DFT results

Q: What does HSE06 (partly with r2SCAN force constants) + T-matrix give for W incorporated on the Al sublattice in aluminum nitride (AlN) (+1 charge state with 2 unpaired e⁻) (remark: not checked against measurements; the defect's scattering is probably a little low; a charged defect's resonance can depend on the cell's size; leaves out scattering by the defect's spin or reorientation)?
A: The lowest resonant phonon-scattering frequency (sharp or broad, from the scattering phase shifts) is 2.4 THz.

Q: What does r2SCAN + T-matrix give for Cd incorporated on the Si sublattice in 3C-silicon carbide (q = -2) (remark: not checked against measurements; the defect's scattering is probably a little low; a charged defect's resonance can depend on the cell's size)?
A: The lowest resonant phonon-scattering frequency (sharp or broad, from the scattering phase shifts) is 4.1 THz.

Q: What does r2SCAN + T-matrix give for a Cu interstitial defect in indium phosphide (InP) (q = +1) (remark: not checked against measurements; the defect's scattering is probably a little low; a charged defect's resonance can depend on the cell's size; rough, as an atom is too loosely held to be harmonic)?
A: The lowest resonant phonon-scattering frequency (sharp or broad, from the scattering phase shifts) is 1.3 THz.

Task: estimate the PBEsol (partly with r2SCAN force constants) + T-matrix result for a P interstitial defect in beta-silicon nitride [P6<sub>3</sub>/m] (q = +2, spin S = 1/2) (remark: not checked against measurements; the defect's scattering is probably a little low; a charged defect's resonance can depend on the cell's size; leaves out scattering by the defect's spin or reorientation; this method makes the pure crystal's conductivity far too high).
Answer: lowest resonant phonon-scattering frequency (sharp or broad, from the scattering phase shifts) 3.8 THz

Task: estimate the PBEsol (partly with r2SCAN force constants) + T-matrix result for interstitial Ag in diamond cubic Si [Fd-3m] (charge +1) (remark: not checked against measurements).
Answer: lowest resonant phonon-scattering frequency (sharp or broad, from the scattering phase shifts) 2.0 THz

Q: What does HSE06 (partly with r2SCAN force constants) + T-matrix give for a Li interstitial defect in cubic diamond (carbon) (q = -1) (remark: not checked against measurements; from a small supercell, whose images affect the defect strongly)?
A: The lowest resonant phonon-scattering frequency (sharp or broad, from the scattering phase shifts) is 16 THz.